{"formula": "thorium diarsenide", "sg": "Pnma, #62", "xc": "r2SCAN", "density [g/cm³]": 8.71, "energy above competing phases [meV/atom]": -14, "cohesive energy [eV/atom]": 5.10, "states at Fermi level [per eV per atom]": 0.05}
{"formula": "YPt2Al2", "sg": "I4/mmm, #139", "xc": "r2SCAN", "density [g/cm³]": 9.60, "energy above competing phases [meV/atom]": -2, "cohesive energy [eV/atom]": 5.75, "states at Fermi level [per eV per atom]": 0.51}
{"formula": "Ta3BTe3", "sg": "P6_3/m, #176", "case": "element: Te", "xc": "a learned potential, harmonic, on a structure that the potential relaxed and DFT didn't", "lowest optical phonon at Γ (negative if imaginary) by a learned potential [cm⁻¹]": 54, "highest phonon at Γ without the LO shift by a learned potential [cm⁻¹]": 577, "lowest phonon among the waves that double the cell (negative if imaginary) by a learned potential [cm⁻¹]": 29, "most imaginary phonon (negative, or 0 if there is none) by a learned potential [cm⁻¹]": 0, "top of the phonon spectrum by a learned potential [cm⁻¹]": 612, "mean phonon frequency by a learned potential [cm⁻¹]": 177}
{"formula": "Mg6SbPN2", "sg": "P4/mmm", "xc": "a calculation of effective masses (r2SCAN on HSE06's structure, without spin-orbit coupling)", "hole mass in the lightest direction [mₑ]": 0.12, "hole mass in the heaviest direction [mₑ]": 0.95, "holes' distance to the next band at their edge [eV]": 0.23, "electrons' least distance to the next band, among the states near their edge [eV]": 0.00, "holes' least distance to the next band, among the states near their edge [eV]": 0.17, "distance from the electrons' edge to the other spin's [eV]": 0.00}
{"formula": "AgIF4", "sg": "I4/mcm, #140", "xc": "r2SCAN+D4", "net moment [μB per atom]": 0.00}
{"formula": "NaTl2TaTe4", "sg": "I-42m, #121", "xc": "r2SCAN+rVV10", "remark": "without LO-TO splitting", "top optical phonon [cm⁻¹]": 217}
{"formula": "MgAg8Sb", "sg": "P4/m, #83", "xc": "r2SCAN", "net moment [μB per atom]": 0.00}
{"formula": "Ru2Al3", "sg": "I4/mmm", "xc": "r2SCAN", "density [g/cm³]": 6.95, "energy above competing phases [meV/atom]": -20, "cohesive energy [eV/atom]": 5.44, "states at Fermi level [per eV per atom]": 0.23}
{"formula": "sodium trifluoroberyllate", "sg": "C222_1, #20", "xc": "r2SCAN+rVV10", "static permittivity": 7.3}
{"formula": "manganese bromide", "sg": "I-42d, #122", "case": "element: Mn", "xc": "PBEsol+U+V (U and V by linear response)", "largest moment of an atom by PBEsol+U+V [μB]": 4.44}
{"formula": "GaSbO4", "sg": "Cmmm", "case": "gap: HSE06, wavelength: 589, thickness: 500", "xc": "r2SCAN with independent particles and HSE06's gap, at 589 nm", "refractive index at 589 nm, if that lies below the direct gap": 1.97, "birefringence at 589 nm, if that lies below the direct gap": 0.087}
{"formula": "brannerite-type zinc metavanadate", "experiment": "ZnV2O6 (C2): density 4350 kg/m³", "xc": "r2SCAN", "density [g/cm³]": 4.36, "energy above competing phases [meV/atom]": 4, "cohesive energy [eV/atom]": 5.43}